Calculated properties

## ditantalum silicide (Ta2Si) (space group I4/mcm), Cu(Si) defect, sublattice concentration 1/8
PBEsol results
density of states within about 0.4 eV of the Fermi level: 0.581 states/eV per atom

## ScPd5Te (space group P4/mmm), Br(Te) defect, sublattice concentration 1/4
PBEsol results
density of states within about 0.4 eV of the Fermi level: 0.394 states/eV per atom

## Zr2Ir3In2 (space group R-3m), Pt(Ir) defect (11-fold site), 16.7% Pt doping
HSE06 results
density of states within about 0.4 eV of the Fermi level: 0.232 states/eV per atom

## Pd7SnP2Te2 (space group I4/mmm), S(P) defect, 12.5% S doping
HSE06 results
density of states within about 0.4 eV of the Fermi level: 0.321 states/eV per atom

## Zr2Al3 (space group Fdd2), Sn substituting for Al (10-fold site), 1 in 18
HSE06 results
density of states within about 0.4 eV of the Fermi level: 0.377 states/eV per atom

## Au2Ag4In3Sn (space group Amm2)
HSE06 results
density of states within about 0.4 eV of the Fermi level: 0.250 states/eV per atom

## V6FeIr (space group Pm-3), Co substituting for Fe, 1 in 4
r2SCAN results
density of states within about 0.4 eV of the Fermi level: 0.725 states/eV per atom

## PdAl4Si (space group I4_1/amd), V(Al)^0 defect, 48-site supercell
HSE06 results
density of states within about 0.4 eV of the Fermi level: 0.225 states/eV per atom

## Ca2Pd9Bi (space group P4/mmm), V(Pd)^0 defect (site 3 of 4), 24-site supercell
PBEsol results
density of states within about 0.4 eV of the Fermi level: 0.597 states/eV per atom

## Sc8C3N (space group R-3m)
N12 results
density of states within about 0.4 eV of the Fermi level: 0.768 states/eV per atom

## TiNbWAl5 (space group P4/mmm)
r2SCAN+rVV10 results
density of states within about 0.4 eV of the Fermi level: 0.510 states/eV per atom

## Sn5BiSe6 (space group C2/m), Pb(Sn) defect (site 3 of 3), sublattice concentration 1/20
r2SCAN+rVV10 results
remark: doubtful: the cells may differ in a second way, such as a distortion that only some of them made, so their differences needn't come from the stated change
density of states within about 0.4 eV of the Fermi level: 0.326 states/eV per atom